Task: estimate the transition-state theory on r2SCAN+rVV10 result for dicarbonyl(cyclopentadienyl)cobalt adsorbed on a full inhibitor layer of bis(dimethylamino)dimethylsilane (bound by SiMe2(NMe2)2 → SiC6H17N2* + ½ H2; 1.9 per nm²) on Ru(0001) (clean surface) (1.57 nm² cell, gas at 10 Pa) (remark: not checked against measurements; it binds more strongly between the inhibitors; with estimated vibrations).
Answer: log10 of the equilibrium fractional coverage of the molecular (non-dissociated) precursor state at 250 °C, ignoring its reactions -8.9

Q: What does r2SCAN+rVV10 give for Si_BV_N centre in freestanding single-layer hexagonal BN (remark: not checked against measurements)?
A: The E_bind for neutral defects (positive if bound) is 3.41 eV.

Q: What does RPBE give for Cd on Mo's site in Mo in Im-3m (remark: the same calculation in PBEsol missed its lab check)?
A: The Ω_rel is 3.6 Å3, the formation energy sensitivity to equibiaxial tensile strain in the (110) plane, ∂E_form/∂ε is -62 meV/% and the formation energy change per unit tensile strain under [100] uniaxial stress is -28 meV/%.

Task: estimate the transition-state theory on rev-vdW-DF2//r2SCAN+rVV10 result for the reaction Hf(NMe2)4 → C8H23HfN4* + H* (by C-H scission; Hf(NMe2)4 = tetrakis(dimethylamido)hafnium) at a full inhibitor layer of benzaldehyde (bound by benzaldehyde → C7H5O* + ½ H2; 2.0 per nm²), less one molecule per cell, on W(110) (clean surface) (1.48 nm² cell, gas at 10 Pa) (remark: not checked against measurements; with estimated vibrations).
Answer: log10(r_net / s⁻¹) per site at 150 °C, competing reactions neglected 4.1, log10(r_net / s⁻¹) per site at 250 °C, competing reactions neglected 4.1 and log10(r_net / s⁻¹) per site at 350 °C, competing reactions neglected 3.8

Task: estimate the r2SCAN+rVV10 result for w-Zn0.67Mg0.33O:Ca with Ca at 4.17% of cation sites (stress-free, one quasi-random Zn30Mg16Ca2O48 cell).
Answer: Bader charge of Zn (average) 1.27 e, Bader charge of Mg (average) 1.73 e, Bader charge of Ca (average) 1.52 e and Bader charge of O (average) -1.44 e

Task: estimate the ωB97M-V/SMD//B3LYP-D4 with no outer waters result for [La(OH)3(H2O)4] dissolved in water (roughly pentagonal bipyramidal, singlet).
Answer: partial charge on La from IAO population analysis 1.73 e, mean IAO partial charge on the OH ligands -0.61 e, average H2O ligand charge (IAO) 0.03 e and partial charge on the most positive H atom from intrinsic atomic orbital analysis 0.415 e

Task: estimate the HSE06 result for a Ge atom (bonded to 4 Ge at 2.44 to 2.49 Å; 1.9 Å into the Ge from the interface) in a stack of Ge(001)–SiO2 interface (remark: one small model of the interface).
Answer: net charge on Ge from ground-state IAO population analysis -0.10 e

Q: What does r²SCAN give for D0c Pt3Al (r2SCAN structure) (remark: the lattice has imaginary phonons at 295 K in one or more functionals)?
A: The G/A (ballistic) across (001) is 0.508 ×10¹⁵ S/m², the G/A (ballistic) across (100) is 0.595 ×10¹⁵ S/m², the G/A (ballistic) across (110) is 0.620 ×10¹⁵ S/m², the G/A (ballistic) across (101) is 0.590 ×10¹⁵ S/m² and the G/A (ballistic) across (111) is 0.605 ×10¹⁵ S/m².

Q: What does LDA give for orthorhombic antipolar ZrO2 (space group No. 61, Pbca) containing gadolinium on 6.25% of its cation sites and charge-balancing oxygen vacancies on 1.56% of its O sites (clamped to the polar phase's (001) plane at -1% biaxial strain, in its own lowest orientation, one quasi-random Zr30Gd2O63 cell) (remark: not checked against measurements)?
A: The energy relative to the polar orthorhombic Pca2_1 film is -9.8 meV per formula unit.

Task: estimate the PBEsol result for the solute Mn on the (111) surface of Cu in Fm-3m (unreconstructed, with the A step (close-packed, with a square microfacet), on the vicinal (557) surface with terraces 12.4 Å wide, one Mn per 7.6 Å of step, with Mn in place of a top-layer Cu atom at the step's foot) (remark: converged only to about 0.04 eV).
Answer: work-function shift Δφ with respect to the clean surface 0.07 eV

Task: estimate the r²SCAN result for a Ga atom (bonded to 4 O; 3.17 Å from the defect) at an O vacancy (charge +2; the missing O was bonded to 1 Ga and 2 Zn; nearest metals Ga at 1.8 Å, Zn at 2.1 Å, Zn at 2.2 Å, Ga at 3.2 Å and Zn at 3.5 Å) in amorphous gallium zinc oxide with an atomic Ga:Zn ratio of 1:1 (remark: such values missed their lab check; a learned potential made the glass).
Answer: NQCC C_Q for Ga-71 31.1 MHz and EFG tensor asymmetry 0.57

Task: estimate the HSE06 + transition-state theory with a kT/h prefactor result for a near-interface Ge dangling bond with three Ge back-bonds at GeO2/Ge(001) (1.5 Å into the Ge from interface 2, total charge +1, reaction: Ge-H + H in a bond of the channel → bare Ge + H2) (remark: one path at one site in one model; an end point may not be fully relaxed; more than one step, with one saddle converged; not checked against measurements).
Answer: log10 of the forward rate constant (s⁻¹) from the ZPE-corrected barrier at 125 °C 4.4 and log10 of the forward rate constant (s⁻¹) from the ZPE-corrected barrier at 400 °C 8.1

Task: estimate the HSE06-D3(BJ)//r2SCAN+rVV10 result for the reaction N-SiH(NMe2)2* + H → N-SiH(NMe2)* + HNMe2 (ligand's removal by a hydrogen atom; following N-H* + SiH(NMe2)3 → N-SiH(NMe2)2* + HNMe2; the grafted Si is bonded to one NH of the surface) on β-Si3N4(0001) bearing 6.0 NH2 groups and 6.0 NH groups per nm² (1.50 nm² cell) (remark: not checked against measurements).
Answer: adsorption energy of the reactant before it reacts (negative values mean binding) -0.07 eV and energy of the separated products relative to the separated reactants 0.07 eV

Q: What does PBEsol give for silica (SiO2) in #152 (α-quartz structure, in biaxial tension in (11-20), equal strains in the plane, free along its normal)?
A: The in-plane Cauchy stress (σ1 + σ2)/2 under 5.2% biaxial strain is 5.57 GPa, the in-plane Cauchy stress (σ1 + σ2)/2 under 5.5% biaxial strain is 6.07 GPa, the in-plane Cauchy stress (σ1 + σ2)/2 under 6% biaxial strain is 7.11 GPa, the in-plane Cauchy stress (σ1 + σ2)/2 under 8% biaxial strain is 11.1 GPa, the in-plane Cauchy stress (σ1 + σ2)/2 under 10% biaxial strain is 15.1 GPa and the in-plane Cauchy stress (σ1 + σ2)/2 under 12% biaxial strain is 19.0 GPa.

Task: estimate the r²SCAN result for a Ta vacancy in WC-type tantalum nitride (remark: not checked against measurements).
Answer: P_min, lowest principal value of the elastic dipole tensor Pij (P > 0 for expansion) -21.8 eV, middle principal value of the elastic dipole tensor Pij (positive = expands the crystal) -2.4 eV and largest principal value of the elastic dipole tensor (positive for lattice expansion) -2.4 eV

Task: estimate the ωB97M-V/C-PCM//B3LYP-D4 result for the aqueous cleavage of the Ga-O bond of Ga(OH)2(H2O)-OSn(OH)3 (a cluster model of an oxide of In, Ga, Zn or Sn, such as IGZO or ITO) by acid hydrolysis with H3O⁺ (3 further explicit waters, etchant at 1 mol/L, hydrolysis) (remark: this method missed its lab check; the change with temperature is unreliable; the metal has fewer neighbors than in many solids, so may react far more easily than its film; the metal may hold too few waters; ωB97M-V's barriers on metals are below measured ones; forms with a further bridge, which can be much lower, were left out).
Answer: log₁₀(k_TST/s⁻¹) per bond (80 °C, [etchant] = 1 M) 3.1 and log₁₀(k_TST/s⁻¹) per bond (160 °C, [etchant] = 1 M) 4.6

Task: estimate the r2SCAN ΔSCF on r2SCAN+rVV10 geometries result for a surface Hf atom (bonded to 6 O, and to Cl of the adsorbate; 2.0 Å below the adsorbate-free surface's top heavy atom; one of 3 alike) beside the adsorbed product of the step O-H* + MoOCl4 → O-MoOCl3* + HCl on hydroxylated m-HfO2(-111) with terminal and bridging OH coverages of 2.3 and 2.3 nm⁻² (coverage 0.76 per nm²) (remark: its lab check passed, but had no case like this; its calibration, in a metal, may not carry over; the product may have lower forms; less sure for a transition metal in a compound).
Answer: hafnium 4f7/2 ionisation energy referred to the adsorbate-free surface's vacuum level after calibration against a single measured line 21.56 eV

Task: estimate the PBE0-D3(BJ)/SMD//B3LYP-D4 result for the aqueous cleavage of the Ge-O bond of Ge(OH)3-OSi(OH)3 (a cluster model of SiGe's oxide) by HF (3 further explicit waters, etchant at 1 mol/L, associative path) (remark: this method missed its lab check; the change with temperature is unreliable).
Answer: log₁₀(k_TST/s⁻¹) per bond (80 °C, [etchant] = 1 M) 6.9

Task: estimate the r2SCAN+rVV10 result for the reaction Si-O + H2 → Si-H + H-O of one molecule with one Si-O bond in amorphous HfSiO4 (at one 1.65 Å bond picked as typical, with the attacked Si bonded to 4 O, and the leaving O to 1 Si and 2 Hf at angles of 95° and 127° to the bond) (remark: a learned potential made the glass).
Answer: zero-point vibrational energy correction for the pre-reactive complex with respect to the separated molecule and glass 0.08 eV

Task: estimate the PBE0-D3(BJ) result for gaseous AlCl.
Answer: Al-L bond length (L bound through Cl) 2.147 Å, intrinsic atomic orbital charge on the central Al 0.40 e and Q_Bader of the central Al 0.85 e

Q: What does optB88-vdW//rev-vdW-DF2 give for SiClI3(ads) on HfSi(210) (Si-term., b < c < a) (remark: the same calculation in rev-vdW-DF2 missed its lab check on binding energies; an adsorbate has partly split; a pose with a barely broken bond is lower; some starts fell apart, so it may be short-lived)?
A: The ΔG_ads (harmonic approximation, 200 °C, 10 Pa) is -1.82 eV, the ΔG_ads (harmonic approximation, 300 °C, 10 Pa) is -1.56 eV and the ΔG_ads (harmonic approximation, 400 °C, 10 Pa) is -1.30 eV.

Q: What does r²SCAN give for a Ta interstitial defect in cubic aluminum phosphide (remark: the spin is unsure; a lower state may be missing)?
A: The Ta site-projected magnetic moment inside the PAW augmentation sphere, defect charge +1 is 0.96 μB and the Ta site-projected magnetic moment inside the PAW augmentation sphere, defect charge 0 is 0.48 μB.

Q: What does DD-PBE0 on HSE06 geometries give for interstitial O in alpha-Al2O3 in R-3c (charge +1, spin 1/2, about C1 symmetry, nucleus: O with 1 O at 1.33 Å and 1 Al at 1.76 Å, part of the defect and with the most spin)?
A: The isotropic hyperfine parameter a for ¹⁷O is -48.4 MHz, the electron–nuclear dipolar coupling constant T for ¹⁷O (A∥ = A_iso + 2T) is -111 MHz, the oxygen-17 quadrupole coupling constant (QCC) is 16.6 MHz and the net spin within the atom's Voronoi cell is 0.601 electrons.

Q: What does transition-state theory on r2SCAN+rVV10 give for the reaction Si-C + H2O → Si-OH + H-C of one molecule with one Si-C bond in a-SiOCN containing 11 at.% H (Si40O40N18C10H14 cell) (at one 1.88 Å bond picked as typical, with the attacked Si bonded to 2 O, 1 N and 1 C, and the leaving C to 2 H and 2 Si at angles of 106°, 106° and 129° to the bond) (remark: not checked against measurements; the glass is a bond-switching model; no tunnelling or back reaction)?
A: The common logarithm of the preexponential factor A in s⁻¹ (T = 25 °C, zero-point contribution included) is 13.7, the base-10 logarithm of the unimolecular rate constant in s⁻¹ for reaction of the pre-reactive complex at 400 °C is -3.1, the base-10 logarithm of the per-bond reaction rate in s⁻¹ under equilibrium with the gas phase (p = 1 bar, T = 400 °C) is -7.3, the common logarithm of the preexponential factor A in s⁻¹ (T = 400 °C, zero-point contribution included) is 12.4, the base-10 logarithm of the unimolecular rate constant in s⁻¹ for reaction of the pre-reactive complex at 900 °C is 3.1 and the base-10 logarithm of the per-bond reaction rate in s⁻¹ under equilibrium with the gas phase (p = 1 bar, T = 900 °C) is -2.0.

Q: What does scalar-relativistic MP2 give for the Ti–Re pair (neutral atoms, isolated) (lowest electronic state found, head-on collision, by centre-of-mass energy) (remark: not checked against measurements; lacks spin-orbit coupling, which matters here; far from CCSD(T), as second order isn't enough)?
A: The turning-point distance for a collision energy of 1 eV is 1.469 Å, the turning-point distance for a collision energy of 3 eV is 1.440 Å, the turning-point distance for a collision energy of 10 eV is 1.366 Å and the turning-point distance for a collision energy of 30 eV is 1.236 Å.

Task: estimate the transition-state theory on ωB97M-V//r2SCAN+rVV10 result for the reaction Hf(NMe2)4 → Hf(NMe2)3* + NMe2* (Hf(NMe2)4 = tetrakis(dimethylamido)hafnium) on hydroxylated monoclinic ZrO2(-111), with 4.5 bridging OH per nm² (1.33 nm² cell, gas at 10 Pa) (remark: r2SCAN+rVV10 missed its lab check on sticking probabilities; includes a rearrangement of the surface; with estimated vibrations).
Answer: log10 of the rate constant from the adsorbed state in s⁻¹ at 250 °C -1.0

Q: What does ωB97M-V//ωB97X-D3(BJ) give for the gas-phase dissociation BMeCl2 → BCl2 + CH3 (remark: not checked against measurements)?
A: The ΔE_diss(0 K) is 4.61 eV.

Task: estimate the r²SCAN result for an O atom (bonded to 1 In, 1 Ga and 1 Zn; 3.68 Å from the defect) at an O vacancy holding one H (charge +1; as H on metal; the missing O was bonded to 2 In and 1 Ga; nearest metals Ga at 1.6 Å, In at 2.1 Å, In at 2.9 Å, In at 3.1 Å and Ga at 3.2 Å) in amorphous indium gallium zinc oxide with an atomic ratio of In:Ga:Zn = 4:2:3 (remark: not checked against measurements; a learned potential made the glass; without the cell's charged background, about 0.2 eV higher per unit of positive charge; with the core hole its sign may differ).
Answer: initial-state O 1s core-level binding energy shift relative to the O average in the defect-free film -0.48 eV and change in the atom's initial-state O 1s binding energy on introducing the defect -0.18 eV

Task: estimate the RPBE result for OH on the TiN(111) surface passivated by 1 ML of oxygen in the next nitrogen lattice sites, a third of it O-H groups and the rest bare O (coverage 1.08 per nm², intact) (remark: not checked against measurements; an idealized termination; at best metastable, as a reacted form is lower in r2SCAN+rVV10; a bond of the surface opens).
Answer: Ead (negative values indicate attraction to the surface) -3.05 eV

Q: What does LDA give for hexagonal PbTiO3 with 4H stacking (stress-free) (remark: not checked against measurements; functionals give different forms of the perovskite cell; functionals give different forms of the 4H hexagonal cell; the 4H hexagonal cell's phonons weren't tested)?
A: The energy relative to perovskite is 340.0 meV per formula unit.

Q: What does r²SCAN give for an O atom (bonded to 1 In and 2 Ga; 3.97 Å from the defect) at interstitial H (charge -1; as a hydroxyl; nearest metals Ga at 2.5 Å, Ga at 2.5 Å, Ga at 2.8 Å, Ga at 2.9 Å and In at 3.0 Å) in am-InGaZnO4 (remark: not checked against measurements; a learned potential made the glass; metals trap two of the electrons, and in HSE06 such forms are almost never as stable as charge +1; includes a lasting rearrangement of the glass; without the cell's charged background, about 0.2 eV higher per unit of positive charge; with the core hole its sign may differ)?
A: The initial-state O 1s core-level binding energy shift relative to the O average in the defect-free film is -0.01 eV and the change in the atom's initial-state O 1s binding energy on introducing the defect is -0.30 eV.

Task: estimate the LDA result for Na/In co-substituted wurtzite ZnO with cation-site fractions of 4.17% Na and 4.17% In (stress-free, one quasi-random Zn44Na2In2O48 cell, single domain) (remark: not checked against measurements).
Answer: elastic tensor component C11 209 GPa, elastic tensor component C12 132 GPa, elastic tensor component C13 118 GPa, elastic tensor component C33 214 GPa and elastic tensor component C44 36 GPa